Relaxed structures from a DFT study of interstitial O near the interface of Al2SiO5 on GaN(0001)

They can include metastable forms and reference structures, such as a clean host or a free molecule. Learned potentials proposed many of the starting structures, and made any amorphous part.

A periodic cell (Al30Ga75H4N75O77Si15, charge +1, net moment 1 μB), relaxed in r2SCAN:
276
Lattice="11.4785 0 0 -0.4415 11.47 0 0.5053 -0.5656 23.5528" pbc="T T T"
N 3.598 0.901 0.025
N 10.279 7.811 0.04
N 0.993 10.108 0.019
N 0.489 1.629 0.051
N 2.717 3.936 0.085
N 8.089 5.52 0.072
N 7.236 8.584 0.094
N 9.387 10.84 0.086
Ga 8.461 0.674 0.548
Ga 5.391 1.475 0.508
Ga 7.584 3.708 0.576
Ga 4.529 4.486 0.579
Ga 1.432 5.263 0.636
Ga 9.889 5.973 0.61
Ga 3.653 7.517 0.56
Ga 0.581 8.307 0.643
Ga 5.841 9.817 0.597
Ga 2.814 10.534 0.593
Ga 2.259 2.167 0.694
Ga 10.717 2.966 0.676
Ga 6.711 6.79 0.653
Ga 8.956 9.051 0.739
Ga -0.323 11.351 0.721
N 8.476 0.661 2.507
N 5.405 1.431 2.482
N 7.607 3.722 2.529
N 4.524 4.479 2.546
N 3.626 7.544 2.537
N 5.85 9.867 2.545
N 2.302 2.174 2.614
N 10.705 2.956 2.608
N 1.439 5.276 2.579
N 9.837 6.018 2.566
N 6.733 6.789 2.595
N 0.568 8.314 2.575
N 8.959 9.08 2.647
N 2.762 10.601 2.551
N -0.337 11.36 2.634
Ga 6.717 0.173 3.191
Ga 3.652 0.908 3.203
Ga 8.921 2.448 3.188
Ga 5.841 3.212 3.177
Ga 2.763 3.979 3.198
Ga 11.154 4.749 3.222
Ga 8.06 5.507 3.195
Ga 4.954 6.268 3.182
Ga 1.89 7.046 3.233
Ga 10.286 7.794 3.237
Ga 7.165 8.578 3.215
Ga 4.081 9.326 3.191
Ga 1.01 10.096 3.238
Ga 9.364 10.877 3.241
Ga 0.543 1.678 3.264
N 6.725 0.176 5.144
N 8.932 2.455 5.138
N 5.84 3.222 5.13
N 8.057 5.516 5.145
N 4.952 6.282 5.134
N 4.077 9.344 5.148
N 3.64 0.923 5.159
N 0.549 1.685 5.203
N 2.752 3.98 5.152
N 11.153 4.75 5.163
N 1.877 7.055 5.174
N 10.278 7.822 5.178
N 7.163 8.589 5.16
N 0.996 10.113 5.183
N 9.374 10.886 5.178
Ga 11.583 -0.098 5.839
Ga 8.489 0.683 5.805
Ga 5.398 1.448 5.791
Ga 2.321 2.204 5.82
Ga 10.695 2.968 5.793
Ga 7.606 3.728 5.772
Ga 4.516 4.502 5.778
Ga 1.442 5.265 5.793
Ga 9.828 6.03 5.78
Ga 6.715 6.795 5.767
Ga 3.648 7.561 5.801
Ga 0.567 8.335 5.829
Ga 8.933 9.095 5.795
Ga 5.835 9.861 5.798
Ga 2.761 10.613 5.825
N 5.388 1.462 7.737
N 10.7 2.976 7.742
N 7.605 3.733 7.723
N 4.505 4.512 7.728
N 1.444 5.278 7.737
N 9.838 6.045 7.719
N 6.709 6.803 7.712
N 3.648 7.566 7.746
N 8.934 9.105 7.742
N 5.831 9.874 7.75
N 11.572 -0.093 7.8
N 8.498 0.691 7.753
N 2.311 2.208 7.788
N 0.579 8.362 7.779
N 2.753 10.62 7.788
Ga 11.162 4.762 8.348
Ga 8.053 5.539 8.296
Ga 10.278 7.84 8.348
Ga 6.721 0.198 8.363
Ga 3.646 0.927 8.417
Ga 0.528 1.699 8.399
Ga 8.939 2.476 8.382
Ga 5.825 3.251 8.363
Ga 2.753 4.013 8.401
Ga 4.952 6.284 8.393
Ga 1.892 7.056 8.395
Ga 7.164 8.585 8.357
Ga 4.075 9.332 8.426
Ga 9.352 10.875 8.432
Ga 0.996 10.144 8.474
N 8.072 5.563 10.22
N 6.714 0.233 10.296
N 8.946 2.502 10.348
N 5.814 3.276 10.311
N 11.171 4.769 10.291
N 1.892 7.059 10.331
N 10.305 7.852 10.279
N 7.158 8.582 10.293
N 3.643 0.928 10.389
N 0.506 1.704 10.365
N 2.735 4.024 10.374
N 4.949 6.27 10.351
N 4.076 9.311 10.381
N 9.31 10.881 10.411
N 0.984 10.19 10.491
Ga 7.598 3.814 10.839
Ga 9.841 6.072 10.789
Ga 5.407 1.482 10.943
Ga 2.291 2.219 10.886
Ga 6.724 6.799 10.876
Ga 0.578 8.34 10.927
Ga 5.853 9.884 10.899
Ga 8.443 0.728 10.988
Ga 10.703 3.027 10.969
Ga 4.5 4.524 11.033
Ga 1.414 5.31 10.995
Ga 8.915 9.042 11.012
Ga 11.485 -0.048 11.057
Ga 3.646 7.532 11.087
Ga 2.821 10.604 11.113
H 9.055 8.757 12.509
O 9.811 5.811 12.623
O 6.094 10.236 12.626
O 7.56 3.887 12.694
O 6.877 6.483 12.675
O 0.947 8.229 12.74
O 5.467 1.843 12.808
O 2.244 2.114 12.752
O 11.074 0.401 12.924
O 8.337 1.103 12.877
O 11.116 3.197 12.858
O 4.172 4.191 12.913
O 1.129 5.483 12.906
O 3.595 7.081 12.865
O 3.337 10.466 12.885
Al 7.114 2.313 13.418
Al 8.243 5.481 13.436
Al 0.614 1.82 13.495
Al 11.02 4.864 13.524
Al 3.876 2.288 13.596
Al 2.183 6.669 13.752
Al 9.509 0.223 13.935
Si 6.482 10.083 14.139
O 8.177 10.107 14.136
Si 0.584 8.885 14.164
Al 6.389 7.066 14.292
Si 4.304 4.799 14.44
O 1.301 10.316 14.391
Si 2.869 10.851 14.359
O 9.203 4.422 14.564
O 10.546 8.825 14.578
O 3.482 0.943 14.65
O 8.168 7.001 14.652
O 6.021 8.664 14.748
O 5.601 5.615 14.844
Al 8.87 8.613 14.933
O 6.433 -0.221 15.12
O 7.114 2.591 15.085
O 4.102 3.297 15.138
O 2.991 5.564 15.107
O 1.346 7.669 15.054
O 0.765 1.749 15.177
O 11.286 5.396 15.363
O 9.71 0.76 15.542
O 3.512 10.303 15.832
Si 9.853 4.731 15.972
Al 0.388 6.828 16.326
Al 1.017 0.75 16.499
O 8.667 9.206 16.55
Al 5.517 -0.278 16.595
Si 6.626 2.521 16.569
Al 3.542 2.429 16.721
O 5.261 1.591 16.813
O 10.193 3.324 16.755
O 0.725 10.511 16.848
O 1.852 3.53 16.882
O 9.356 5.875 16.937
Al 9.487 1.534 17.038
Al 2.861 5.075 16.972
O 2.635 0.957 17.249
O 6.594 3.966 17.271
O 11.171 8.051 17.326
Al 2.598 10.623 17.39
O 7.715 1.652 17.471
O 1.543 6.182 17.455
Al 0.331 3.2 17.62
O 3.904 6.625 17.746
Si 8.049 10.026 17.709
O 6.446 10.298 17.675
O 4.003 3.878 17.794
O 6.689 6.817 17.805
O 11.387 1.378 17.858
Si 0.318 9.363 17.942
O 9.317 -0.113 18.213
Al 8.255 6.193 18.223
O 1.961 9.042 18.238
O 4.146 10.841 18.208
Al 2.421 7.33 18.527
Si 5.301 6.912 18.591
Al 5.532 4.053 18.654
O 8.945 7.887 18.828
O 8.007 8.826 18.989
O 11.352 4.04 19.071
O 11.06 10.135 19.12
Al 10.759 0.218 19.223
O 9.286 2.349 19.223
Al 5.383 10.125 19.217
Al 7.585 1.692 19.349
O 4.954 8.346 19.29
O 8.749 4.991 19.378
O 6.252 2.791 19.645
Si 9.838 3.867 19.625
O 5.395 5.578 19.59
O 7.089 0.052 19.954
O 2.041 6.913 20.114
O 10.705 0.832 20.932
O 5.323 10.045 21.095
O 1.726 -0.438 21.239
O 10.191 3.594 21.236
O 7.758 1.975 21.288
O 1.459 2.524 21.296
O 2.326 4.707 21.34
O 9.348 7.347 21.281
O 4.646 2.634 21.394
O 11.582 5.906 21.407
O 6.362 7.497 21.351
O 0.245 8.573 21.421
O 2.935 9.004 21.355
O 8.03 9.842 21.371
Si 6.29 2.921 21.503
O 6.736 4.466 21.509
Al 5.708 5.858 21.548
Si 2.498 6.325 21.53
O 4.098 6.666 21.501
Al 4.621 8.439 21.545
Si 6.742 10.791 21.492
Al 0.473 4.179 21.594
Al 9.487 2.007 21.668
Al 0.873 0.946 21.751
Al 3.076 3.181 21.794
Si 10.848 7.259 21.828
Al 7.907 8.138 21.789
Si 1.514 9.539 21.796
H 4.06 0.334 22.556
H 8.532 4.96 22.605
H 9.893 10.208 22.619
N 7.184 -0.358 23.263
N 6.346 2.658 23.397
N 2.32 6.496 23.361
N 9.48 1.88 23.511
N 11.704 4.128 23.52
N 5.49 5.696 23.537
N 4.635 8.718 23.499

A periodic cell (Al30Ga75H4N75O77Si15, charge +2), relaxed in r2SCAN:
276
Lattice="11.4785 0 0 -0.4415 11.47 0 0.5053 -0.5656 23.5528" pbc="T T T"
N 3.596 0.913 0.027
N 1 10.119 0.029
N 0.484 1.643 0.057
N 2.712 3.947 0.081
N 8.087 5.537 0.078
N 10.297 7.826 0.067
N 7.237 8.596 0.092
N 9.39 10.854 0.092
Ga 8.462 0.699 0.516
Ga 5.388 1.491 0.5
Ga 3.646 7.529 0.532
Ga 10.701 2.981 0.648
Ga 7.583 3.719 0.552
Ga 4.519 4.505 0.573
Ga 1.429 5.279 0.621
Ga 9.89 5.986 0.606
Ga 6.708 6.809 0.636
Ga 0.597 8.319 0.649
Ga 5.849 9.833 0.579
Ga 2.818 10.545 0.583
Ga 2.252 2.179 0.684
Ga 8.954 9.064 0.732
Ga -0.322 11.362 0.715
N 8.479 0.672 2.495
N 5.403 1.438 2.482
N 7.608 3.728 2.521
N 4.519 4.487 2.549
N 3.626 7.549 2.528
N 5.853 9.872 2.542
N 2.302 2.179 2.612
N 10.701 2.963 2.595
N 1.438 5.281 2.576
N 9.838 6.023 2.569
N 6.734 6.795 2.591
N 0.576 8.318 2.585
N 8.961 9.085 2.648
N 2.765 10.605 2.55
N -0.334 11.364 2.636
Ga 6.722 0.178 3.177
Ga 3.654 0.911 3.195
Ga 8.922 2.453 3.176
Ga 5.844 3.217 3.165
Ga 2.762 3.981 3.192
Ga 11.154 4.75 3.213
Ga 8.06 5.511 3.186
Ga 4.957 6.273 3.172
Ga 1.895 7.045 3.23
Ga 10.289 7.798 3.232
Ga 7.168 8.582 3.206
Ga 4.088 9.329 3.178
Ga 1.014 10.101 3.235
Ga 9.363 10.884 3.23
Ga 0.54 1.684 3.251
N 6.726 0.177 5.136
N 8.931 2.457 5.132
N 5.841 3.224 5.123
N 8.057 5.517 5.143
N 4.954 6.282 5.129
N 4.078 9.342 5.141
N 3.638 0.922 5.154
N 0.546 1.686 5.196
N 2.751 3.98 5.151
N 11.152 4.75 5.16
N 1.877 7.053 5.176
N 10.279 7.819 5.178
N 7.165 8.587 5.158
N 0.997 10.111 5.183
N 9.373 10.884 5.174
Ga 11.581 -0.097 5.834
Ga 8.488 0.685 5.796
Ga 5.396 1.449 5.782
Ga 2.317 2.202 5.814
Ga 10.693 2.97 5.791
Ga 7.604 3.731 5.77
Ga 4.515 4.504 5.774
Ga 1.438 5.264 5.797
Ga 9.825 6.031 5.781
Ga 6.714 6.795 5.768
Ga 3.649 7.562 5.798
Ga 0.562 8.336 5.831
Ga 8.933 9.094 5.795
Ga 5.835 9.862 5.789
Ga 2.76 10.612 5.821
N 8.502 0.683 7.742
N 5.386 1.455 7.727
N 10.703 2.971 7.738
N 7.607 3.727 7.72
N 4.509 4.506 7.723
N 1.444 5.268 7.74
N 9.839 6.033 7.722
N 6.711 6.79 7.716
N 3.653 7.555 7.74
N 8.94 9.089 7.745
N 5.834 9.862 7.74
N 11.576 -0.103 7.794
N 2.312 2.197 7.779
N 0.575 8.351 7.782
N 2.754 10.608 7.782
Ga 8.059 5.527 8.314
Ga 6.725 0.189 8.35
Ga 3.647 0.913 8.417
Ga 0.531 1.689 8.4
Ga 8.943 2.466 8.38
Ga 5.829 3.24 8.366
Ga 2.761 3.996 8.397
Ga 11.161 4.752 8.364
Ga 4.955 6.272 8.408
Ga 1.898 7.049 8.395
Ga 10.279 7.819 8.371
Ga 7.166 8.573 8.359
Ga 4.078 9.32 8.426
Ga 9.357 10.865 8.427
Ga 0.999 10.132 8.482
N 8.077 5.546 10.236
N 6.712 0.221 10.273
N 8.95 2.488 10.337
N 5.817 3.261 10.305
N 11.174 4.755 10.309
N 1.901 7.054 10.322
N 10.305 7.814 10.307
N 7.159 8.562 10.292
N 3.639 0.907 10.382
N 0.506 1.688 10.357
N 2.749 4.002 10.358
N 4.949 6.255 10.363
N 4.075 9.295 10.373
N 9.313 10.862 10.396
N 0.984 10.169 10.489
Ga 5.4 1.464 10.94
Ga 2.289 2.203 10.89
Ga 7.598 3.794 10.855
Ga 9.834 6.041 10.858
Ga 6.725 6.781 10.905
Ga 5.847 9.874 10.887
Ga 8.44 0.712 10.972
Ga 10.701 3.004 10.978
Ga 1.442 5.299 10.962
Ga 0.581 8.323 10.95
Ga 8.909 9.033 11.013
Ga 11.486 -0.066 11.059
Ga 4.504 4.504 11.054
Ga 3.644 7.527 11.115
Ga 2.818 10.586 11.129
H 9.044 8.752 12.509
O 6.075 10.249 12.602
O 2.232 2.098 12.747
O 7.561 3.841 12.697
O 9.805 5.693 12.7
O 6.882 6.452 12.693
O 8.333 1.075 12.84
O 5.447 1.812 12.791
O 0.928 8.181 12.752
O 11.076 0.374 12.907
O 11.106 3.161 12.87
O 4.17 4.168 12.914
O 1.211 5.454 12.856
O 3.583 7.096 12.888
O 3.327 10.411 12.887
Al 7.1 2.266 13.408
Al 0.613 1.781 13.509
Al 11.157 4.837 13.468
Al 8.206 5.43 13.513
Al 3.863 2.24 13.611
Al 2.181 6.652 13.795
Al 9.496 0.187 13.902
Si 6.437 10.074 14.124
O 8.133 10.095 14.116
Si 0.54 8.816 14.188
Al 6.372 7.055 14.311
Si 4.303 4.763 14.449
O 1.314 10.214 14.417
Si 2.861 10.787 14.373
O 10.487 8.868 14.523
O 3.444 0.886 14.628
O 8.144 7.022 14.676
O 5.958 8.654 14.707
O 8.835 4.428 14.826
O 5.597 5.587 14.836
Al 8.836 8.628 14.942
O 6.385 -0.23 15.09
O 7.068 2.468 15.07
O 4.086 3.258 15.139
O 2.991 5.538 15.104
O 1.185 7.54 15.067
O 0.763 1.741 15.186
O 11.257 5.226 15.249
O 9.704 0.778 15.478
O 3.518 10.282 15.85
Si 9.836 4.697 15.984
Al 0.155 6.733 16.406
Al 1.064 0.801 16.542
O 8.644 9.206 16.548
Al 5.524 -0.28 16.602
Si 6.642 2.509 16.567
O 5.279 1.586 16.845
Al 3.579 2.45 16.774
O 10.171 3.325 16.832
O 1.841 3.525 16.929
O 0.751 10.563 16.866
Al 9.503 1.495 16.994
Al 2.835 5.086 16.971
O 9.723 6.002 16.951
O 6.594 3.968 17.214
O 2.676 0.985 17.279
O 11.179 8.127 17.329
O 1.491 6.178 17.427
Al 2.619 10.636 17.409
O 7.763 1.698 17.494
O 6.454 10.357 17.645
Al 0.323 3.22 17.686
O 3.911 6.644 17.705
O 6.751 6.819 17.743
Si 8.049 10.01 17.735
O 4.018 3.918 17.788
O 11.387 1.404 17.878
Si 0.344 9.409 17.955
O 9.352 -0.098 18.168
Al 8.416 6.407 18.161
O 1.982 9.065 18.236
O 4.161 10.849 18.223
Si 5.347 6.935 18.52
Al 2.409 7.341 18.464
Al 5.574 4.099 18.616
O 8.995 7.954 18.909
O 7.982 8.927 19.027
Al 10.76 0.224 19.226
O 11.362 4.047 19.152
O 8.775 5.059 19.241
O 5.005 8.353 19.247
Al 5.422 10.123 19.195
O 11.119 10.181 19.154
Al 7.567 1.707 19.355
O 9.254 2.389 19.399
O 6.245 2.823 19.635
Si 9.812 3.939 19.647
O 5.426 5.619 19.552
O 7.135 0.048 19.947
O 2.064 6.936 20.062
O 10.708 0.857 20.932
O 5.344 10.05 21.082
O 1.75 -0.408 21.269
O 7.691 1.96 21.329
O 1.445 2.541 21.304
O 10.146 3.715 21.277
O 2.341 4.713 21.317
O 4.635 2.605 21.4
O 0.228 5.972 21.449
O 9.358 7.274 21.367
O 6.358 7.515 21.361
O 0.232 8.612 21.439
O 2.936 9.012 21.363
O 8.058 9.862 21.438
Si 6.266 2.927 21.496
O 6.71 4.475 21.509
Al 5.694 5.88 21.493
Si 2.461 6.338 21.493
O 4.079 6.677 21.497
Al 4.626 8.447 21.526
Si 6.759 10.8 21.488
Al 9.459 2.064 21.578
Al 0.475 4.2 21.562
Al 0.86 0.961 21.75
Al 3.071 3.187 21.781
Al 7.922 8.139 21.763
Si 1.52 9.56 21.798
Si 10.871 7.281 21.855
H 4.057 0.348 22.558
H 8.549 4.987 22.61
H 9.892 10.219 22.625
N 7.177 -0.345 23.27
N 6.331 2.681 23.414
N 2.326 6.506 23.363
N 9.474 1.904 23.461
N 11.704 4.145 23.512
N 5.49 5.707 23.53
N 4.639 8.731 23.497

A periodic cell (Al30Ga75H4N75O77Si15, charge +2), relaxed in r2SCAN:
276
Lattice="11.4785 0 0 -0.4415 11.47 0 0.5053 -0.5656 23.5528" pbc="T T T"
N 3.595 0.909 0.028
N 0.999 10.117 0.027
N 0.485 1.638 0.053
N 2.715 3.943 0.085
N 8.089 5.532 0.076
N 10.295 7.822 0.066
N 7.235 8.594 0.093
N 9.39 10.85 0.091
Ga 8.461 0.693 0.52
Ga 5.386 1.485 0.505
Ga 3.65 7.527 0.537
Ga 7.585 3.714 0.551
Ga 4.522 4.499 0.576
Ga 1.432 5.273 0.629
Ga 9.891 5.983 0.607
Ga 6.712 6.806 0.639
Ga 0.595 8.318 0.649
Ga 5.846 9.83 0.581
Ga 2.818 10.541 0.582
Ga 2.253 2.175 0.686
Ga 10.703 2.974 0.651
Ga 8.954 9.061 0.731
Ga -0.322 11.359 0.715
N 8.476 0.67 2.496
N 5.402 1.436 2.485
N 7.607 3.727 2.52
N 4.519 4.485 2.55
N 3.626 7.549 2.531
N 5.85 9.872 2.543
N 2.764 10.605 2.55
N 2.301 2.177 2.613
N 10.701 2.96 2.597
N 1.438 5.279 2.581
N 9.837 6.022 2.569
N 6.733 6.794 2.593
N 0.574 8.318 2.584
N 8.959 9.085 2.647
N -0.335 11.363 2.635
Ga 6.72 0.177 3.18
Ga 3.652 0.91 3.197
Ga 8.92 2.452 3.176
Ga 5.844 3.216 3.166
Ga 2.762 3.979 3.193
Ga 11.153 4.748 3.212
Ga 8.059 5.509 3.185
Ga 4.956 6.272 3.173
Ga 1.895 7.045 3.229
Ga 10.287 7.798 3.23
Ga 7.166 8.582 3.204
Ga 4.085 9.329 3.18
Ga 1.013 10.101 3.235
Ga 9.362 10.884 3.229
Ga 0.54 1.683 3.253
N 6.723 0.179 5.138
N 8.928 2.458 5.131
N 5.837 3.225 5.125
N 8.053 5.518 5.141
N 4.949 6.283 5.13
N 4.075 9.345 5.143
N 3.635 0.925 5.157
N 0.545 1.689 5.197
N 2.749 3.981 5.151
N 11.149 4.751 5.157
N 1.875 7.055 5.173
N 10.276 7.823 5.176
N 7.161 8.59 5.155
N 0.995 10.115 5.182
N 9.37 10.889 5.172
Ga 11.578 -0.094 5.833
Ga 8.485 0.688 5.798
Ga 5.393 1.452 5.786
Ga 2.314 2.205 5.819
Ga 10.69 2.971 5.789
Ga 7.6 3.732 5.769
Ga 4.511 4.505 5.776
Ga 1.436 5.266 5.793
Ga 9.822 6.033 5.775
Ga 6.71 6.799 5.763
Ga 3.644 7.564 5.799
Ga 0.562 8.339 5.826
Ga 8.929 9.1 5.788
Ga 5.831 9.865 5.79
Ga 2.758 10.616 5.823
N 8.496 0.689 7.744
N 5.384 1.46 7.731
N 10.697 2.973 7.735
N 7.601 3.73 7.718
N 4.502 4.509 7.726
N 1.44 5.271 7.734
N 9.835 6.038 7.714
N 6.705 6.798 7.709
N 3.645 7.56 7.741
N 8.933 9.101 7.735
N 5.829 9.869 7.741
N 11.571 -0.097 7.792
N 2.309 2.204 7.785
N 0.577 8.358 7.775
N 2.753 10.616 7.783
Ga 8.053 5.531 8.301
Ga 10.276 7.832 8.348
Ga 6.721 0.194 8.357
Ga 3.644 0.921 8.422
Ga 0.527 1.694 8.401
Ga 8.938 2.472 8.383
Ga 5.824 3.245 8.369
Ga 2.752 4.006 8.408
Ga 11.16 4.755 8.354
Ga 4.95 6.276 8.401
Ga 1.889 7.047 8.398
Ga 7.163 8.579 8.355
Ga 4.074 9.325 8.427
Ga 9.353 10.872 8.427
Ga 0.996 10.139 8.476
N 8.068 5.555 10.219
N 6.708 0.227 10.282
N 8.942 2.496 10.341
N 5.81 3.271 10.31
N 11.166 4.76 10.29
N 1.885 7.048 10.325
N 10.301 7.838 10.275
N 7.157 8.572 10.287
N 3.639 0.918 10.387
N 0.501 1.698 10.357
N 2.731 4.018 10.374
N 4.944 6.261 10.352
N 4.071 9.299 10.374
N 9.309 10.874 10.396
N 0.983 10.182 10.481
Ga 9.835 6.063 10.807
Ga 5.401 1.474 10.95
Ga 2.284 2.212 10.893
Ga 7.593 3.807 10.851
Ga 6.72 6.792 10.889
Ga 0.571 8.335 10.931
Ga 5.844 9.878 10.894
Ga 8.437 0.721 10.98
Ga 10.697 3.018 10.979
Ga 1.407 5.303 11.009
Ga 8.91 9.041 11.008
Ga 11.483 -0.055 11.056
Ga 4.492 4.517 11.054
Ga 3.632 7.526 11.099
Ga 2.815 10.594 11.125
H 9.073 8.761 12.5
O 9.805 5.784 12.632
O 6.098 10.234 12.61
O 2.236 2.1 12.749
O 7.562 3.866 12.7
O 6.874 6.464 12.677
O 0.927 8.215 12.728
O 5.465 1.828 12.806
O 11.078 0.382 12.907
O 8.336 1.08 12.855
O 11.106 3.175 12.858
O 4.166 4.17 12.919
O 1.123 5.459 12.905
O 3.574 7.056 12.862
O 3.339 10.422 12.882
Al 7.116 2.285 13.422
Al 0.609 1.801 13.504
Al 11.015 4.839 13.543
Al 8.237 5.463 13.459
Al 3.869 2.257 13.606
Al 2.181 6.625 13.777
Al 9.507 0.185 13.905
Si 6.471 10.067 14.131
O 8.167 10.077 14.119
Si 0.57 8.853 14.162
Al 6.381 7.048 14.303
O 1.304 10.273 14.389
Si 2.868 10.81 14.362
Si 4.306 4.767 14.453
O 3.471 0.903 14.63
O 9.193 4.411 14.59
O 10.528 8.81 14.557
O 8.157 6.985 14.655
O 5.993 8.648 14.722
O 5.604 5.587 14.837
O 1.314 7.625 15.045
Al 8.863 8.595 14.952
O 6.421 -0.229 15.096
O 7.137 2.555 15.085
O 4.099 3.264 15.143
O 2.994 5.537 15.113
O 0.769 1.75 15.182
O 11.303 5.348 15.36
O 9.721 0.757 15.488
O 3.518 10.284 15.834
Si 9.857 4.722 15.994
Al 0.347 6.805 16.342
Al 1.044 0.778 16.523
O 8.648 9.195 16.548
Al 5.531 -0.288 16.594
Si 6.651 2.518 16.572
O 5.289 1.583 16.82
Al 3.573 2.434 16.761
O 10.177 3.318 16.795
O 1.847 3.525 16.93
O 9.434 5.917 16.937
O 0.736 10.536 16.851
Al 9.505 1.489 16.995
Al 2.856 5.073 16.99
O 6.597 3.969 17.241
O 2.663 0.967 17.26
O 11.175 8.077 17.308
Al 2.611 10.624 17.395
O 7.762 1.689 17.491
O 1.539 6.187 17.454
O 6.447 10.33 17.65
Al 0.318 3.212 17.666
O 3.915 6.632 17.732
Si 8.046 9.993 17.736
O 4.021 3.893 17.797
O 6.703 6.83 17.78
O 11.38 1.39 17.869
Si 0.327 9.377 17.936
O 9.339 -0.111 18.173
Al 8.329 6.344 18.222
O 1.97 9.051 18.227
O 4.155 10.84 18.211
Al 2.435 7.345 18.506
Al 5.566 4.083 18.638
Si 5.32 6.927 18.57
O 8.963 7.916 18.906
O 7.98 8.907 19.032
O 11.34 4.053 19.118
O 11.093 10.145 19.132
Al 10.757 0.202 19.221
Al 5.41 10.124 19.202
O 8.744 5.046 19.34
O 4.957 8.349 19.294
Al 7.572 1.697 19.355
O 9.256 2.378 19.388
O 6.246 2.805 19.643
O 5.408 5.599 19.583
Si 9.811 3.928 19.658
O 7.124 0.042 19.942
O 2.06 6.934 20.094
O 10.709 0.838 20.926
O 5.341 10.053 21.09
O 1.742 -0.419 21.257
O 7.698 1.943 21.331
O 1.448 2.536 21.304
O 10.171 3.678 21.279
O 2.34 4.708 21.33
O 4.636 2.595 21.404
O 11.678 5.952 21.448
O 9.356 7.29 21.363
O 6.362 7.505 21.357
O 0.236 8.601 21.438
O 2.938 9.014 21.364
O 8.054 9.865 21.433
Si 6.269 2.914 21.502
O 6.712 4.46 21.518
Al 5.701 5.867 21.519
Si 2.474 6.331 21.515
O 4.086 6.671 21.512
Al 4.627 8.443 21.517
Si 6.755 10.804 21.49
Al 9.465 2.042 21.584
Al 0.477 4.192 21.583
Al 0.862 0.954 21.746
Al 3.074 3.18 21.786
Al 7.919 8.143 21.766
Si 1.519 9.554 21.797
Si 10.869 7.274 21.853
H 4.059 0.346 22.559
H 8.548 4.983 22.608
H 9.894 10.217 22.624
N 7.177 -0.348 23.273
N 6.333 2.671 23.417
N 2.325 6.501 23.371
N 9.476 1.895 23.465
N 11.707 4.139 23.523
N 5.492 5.702 23.538
N 4.639 8.727 23.495
